Calculated properties

| Compound | System | Theory | Remark | Result |
|---|---|---|---|---|
| hexagonal lanthanum sesquioxide | N replacing O paired with Zr replacing La, charge 0, at a 4-fold site of O, C3v symmetry, local vibrational mode: the 2nd highest of 2, mostly of atoms other than the defect's N | HSE06 at r²SCAN's lattice | its lab check passed, but had no case like this; may lie within the host's longitudinal optical band | harmonic vibrational frequency 574 cm⁻¹ |
| bare Ru(0001) surface | band of the twist of CH2 bonded to O and Ru (mixed with the rock of CH2 bonded to O and Ru; one mode per cell) at the reacting site after the step OMe* → H2C=O* + H* (earlier: OMe is adsorbed alone), 1.0 nm² surface cell | DFT (PBEsol) | such values missed their lab check in r2SCAN+rVV10; the product may have lower forms | harmonic frequency 1122 cm⁻¹ |
| (101) surface of α-cristobalite SiO2 with 4.9 Q³ silanols/nm² | band of the O-H stretch of OH bonded to Si (the higher in wavenumber of 2 such; one mode per cell) at the reacting site after the step Y-O-H* + HfCl4 → Y-O-HfCl3* + HCl (earlier: YCp3 binds at O-H and loses Cp as CpH, then H2O replaces the grafted group's Cp with OH, releasing CpH (twice)), 1.6 nm² surface cell | rev-vdW-DF2 | such values missed their lab check in r2SCAN+rVV10; one OH had gained or lost an atom beforehand, which the equation doesn't show; the product may have lower forms | harmonic frequency 3722 cm⁻¹ |
| clean (-111) surface of HfO2 in the monoclinic phase | band of the antisymmetric Hf-O stretch of O bonded to two Hf (one mode per cell) at the reacting site after the step HfCl3* → HfCl2* + Cl* (earlier: HfCl4 dissociates at its bond to Cl), 1.3 nm² surface cell | DFT (PBEsol) | such values missed their lab check in r2SCAN+rVV10; the product may have lower forms | harmonic frequency 755 cm⁻¹ |